We ran LDA on t-ZrO₂ (P42/nmc) (epitaxial constraint: polar phase (011), biaxial strain +2%, orientation chosen by lowest energy for this phase) (remark: the same calculation in r2SCAN+rVV10 missed its lab check; the tetragonal cell is distorted, and is tetragonal only on average; linear only in small fields; functionals disagree widely; the atoms moved further after the cell was relaxed, which leaves some stress) and found that its tr(ε^S)/3 (static, relative) is 22.9, its ε⊥ at constant strain (4-fold axis in-plane) is 34.0, its ε_min^S (static, smallest principal value) is 16.4, its intermediate principal value of the clamped static dielectric tensor is 18.4 and its maximum principal static dielectric constant, strain-clamped is 34.0.

We ran rev-vdW-DF2 on H₂ on the Al/Ni-terminated (110) surface of NiAl at an initial Cl coverage of 8.5 atoms nm⁻² (surface cell area 0.94 nm²) (remark: this method missed its lab check on clean surfaces) and found that its energy of adsorption (negative = exothermic) is -0.05 eV and its adsorption energy difference from the bare surface (positive if weaker) is -0.01 eV.

When Y–Si co-doped polar o-phase HfO₂ (Pca2_1) with Y on 6.25% and Si on 3.12% of cation sites, compensated by vacancies on 1.56% of O sites (mechanically free, single SQS configuration Hf₂₉Y₂SiO₆₃, uniform polarization flip, spacer layers turn polar and polar layers turn into spacers) is calculated with PBEsol (remark: the same calculation in r2SCAN+rVV10 missed its lab check; includes an atom's hop to another site; another path to the same state is lower; real films switch at far lower fields), the intrinsic switching field from the maximum slope of the energy path, forward is 16.3 MV/cm and the ideal coercive field from the steepest point of the switching energy profile, backward is 12.0 MV/cm.

We ran r²SCAN with semicore states on an In atom (bonded to 5 O at 2.08 to 2.20 Å) in amorphous In-Ga-Zn-O (In:Ga:Zn = 1:3:2) (melt-quench model no. 7, without defects) (remark: such values missed their lab check, which had only other elements; a learned potential made the glass) and found that its C_Q (e²qQ/h) of ¹¹⁵In is 228 MHz.

We ran HSE06 on interstitial N in wurtzite AlN (P63mc) (charge 0, spin 1/2, about Cs symmetry) and found that its total net spin on aluminum atoms is 0.06 electrons and its total net spin on nitrogen atoms is 0.94 electrons.

When CH₂N* dissociation into CH₂* and N* on the N/Ti-terminated TiN(100) surface is calculated with rev-vdW-DF2 (remark: not checked against measurements), the surface reaction energy ΔE, each adsorbate in its own cell is 1.91 eV.

We ran r2SCAN on tetragonal (P42/nmc) ZrO2 with S on 3.12% of the anion sites (no applied stress or strain, modeled with a Zr₃₂O₆₂S₂ cell) (remark: not checked against measurements; the tetragonal cell is distorted, and is tetragonal only on average) and found that its min(apc, bpc, cpc) is 5.140 Å, its intermediate axis length of the pseudocubic unit cell is 5.151 Å and its long-axis lattice parameter of the pseudocubic cell is 5.301 Å.

We ran rev-vdW-DF2 on CH on Si-precovered (16.1 nm⁻²), Si-terminated CoSi₂(111) (surface cell area 1.12 nm²) and found that its nearest surface Si distance from adsorbate C is 1.90 Å and its C–H bond length in the adsorbate is 1.10 Å.

We ran LAK on r²SCAN geometries on an In atom (bonded to 6 O at 2.08 to 2.30 Å) in a-InZnO (In:Zn = 1:1) (melt-quench model no. 3, without defects) (remark: such values missed their lab check, which had only other elements; a learned potential made the glass) and found that its C_Q (e²qQ/h) of ¹¹⁵In is -191 MHz.

We ran transition-state theory on HSE06-D3(BJ)//r²SCAN+rVV10 on the reaction [C6H5N]H* + Hf(OtBu)4 → [C6H5N]Hf(OtBu)3* + tBuOH (Hf(OtBu)4 = tetrakis(tert-butoxo)hafnium) at a full inhibitor layer of aniline (bound by aniline + OH* → C6H6N* + H2O; 4.2 per nm²) on amorphous HfO₂ with 6.7 OH/nm² (supercell area 1.19 nm², p_gas = 10 Pa) (remark: not checked against measurements; crowded by its periodic images; from a constrained structure, not a true saddle; one patch of a glass that a learned potential made; the products lie above the transition state; with estimated vibrations) and found that its log10 of net reaction events per site per second at 150 °C, disregarding competing reactions is -33.3, its log10 of net reaction events per site per second at 250 °C, disregarding competing reactions is -28.5 and its log10 of net reaction events per site per second at 350 °C, disregarding competing reactions is -25.2.

We ran transition-state theory on optB88-vdW//r²SCAN+rVV10 on the reaction NMe3 → C3H8N* + H* (by C-H scission; NMe3 = trimethylamine) on clean W(110) (supercell area 1.13 nm², p_gas = 10 Pa) (remark: r2SCAN+rVV10 missed its lab check on sticking probabilities) and found that its activation energy of the reaction from the adsorbed state, from the local Arrhenius slope at 250 °C is 0.52 eV, its log10(k/s⁻¹) from the adsorbed state at 250 °C is 7.5, its log10 of the reverse rate constant in s⁻¹ at 250 °C is 0.3 and its log10 of the reactive sticking coefficient at 250 °C is 0.0.

We ran PW6B95-D3(BJ)//ωB97X-D3(BJ) (ωB97X-V for some structures) on the gas-phase oxidative addition Ru(PhEt) + H2O → RuH(PhEt)(OH) (PhEt: ethylbenzene) (remark: the same calculation in ωB97M-V missed its lab check on activation energies) and found that its H(TS) − H(separated reactants) at 298 K on the singlet (S = 0) surface is 23.7 kJ mol⁻¹.

When a full inhibitor layer of ethanol (bound by EtOH → C2H5O* + H*, opening a bond of the surface) on amorphous Si₃N₄ with 4.3 NH₂ and 4.3 NH per 100 Å² of surface (1.16 nm² slab cell, inhibitor loading 1.7 molecules/nm²) is calculated with r²SCAN+rVV10 (remark: one more molecule would fit; one patch of a glass that a learned potential made; sensitive to the site; the slab has a lower form; this layer may not form), the mean interatomic distance of the O-Si bonds to the surface is 1.65 Å, the mean Bader charge of the largest adsorbed fragment of a molecule is -0.85 e and the change in the cell's dipole moment from the uninhibited surface (positive if its positive end points outward) is 0.08 e Å.

We ran rev-vdW-DF2 on the band of the symmetric Si-Cl stretch of Cl bonded to Si (one mode per cell) at the reacting site after the step SiH2Cl2(g) → SiHCl2* + H* (at the two atoms of one dimer (bare Ge and bare Ge)) on clean Si(001)-(2×1) surface (cell area 2.4 nm²) (remark: the product may have lower forms) and found that its harmonic frequency is 497 1/cm.

When interstitial Cl in loosely packed, low-density amorphous InGaZnO₄ (5.53 g/cm³) (site-averaged, EF at the CBM, relative to ½Cl₂) is calculated with DD-PBE0 (remark: a learned potential made the glass; not checked against measurements), the ΔEf (charge -1) is -1.56 eV.

We ran rev-vdW-DF2//r²SCAN+rVV10 on the etch step *NbO + *Cl → NbOCl(g) (the Nb is an adatom, and takes Cl from the terrace) on Nb(110) with 0.8 Cl per nm² on its terrace (1.23 nm² cell) (remark: not checked against measurements; its electronic state is in doubt; the saddle may be that of another motion) and found that its forward activation energy is 0.39 eV and its barrier for the reverse step, starting from an intermediate is 0.27 eV.